DFT results

formula	symmetry	system	theory	remark	result
AgCuWTe4 (silver copper tungsten telluride)	No. 23	-	DFT-r2SCAN	-	B_0 17 GPa
Y3C2 (yttrium carbide)	No. 164	-	DFT-r2SCAN	-	lowest principal value of ρ_e-ph at room temperature from r2SCAN with any correction for spin-orbit interaction 29.47 μΩ cm
CsCl-type SbY	No. 221	-	r2SCAN+rVV10, for the best-conducting or the mean polarisation	above a zero of ε1 at 1.56 eV that is too damped to count	lowest plasmon energy ħω_p (highest-conductivity or averaged polarization) 15.35 eV
ZrI2 (zirconium iodide)	No. 166	temperature: 600, bands: hse06, carriers: electrons, doping: 19	AMSET without the carriers' screening of phonons (r2SCAN's bands fitted to HSE06's, with spin-orbit coupling)	-	n-type Seebeck coefficient S (10¹⁹ cm⁻³, 600 K, AMSET) -484 μV/K; maximum n-type power factor at 600 K (AMSET) 82.3 μW/(cm K²); AMSET power factor at 600 K and optimal electron doping along the most favourable axis 91.0 μW/(cm K²); AMSET n-type PF_best/PF_worst at 600 K and the optimal doping for the best axis 1.2; peak dimensionless figure of merit for electron carriers at 600 K with an assumed phonon thermal conductivity κ_ph 2.42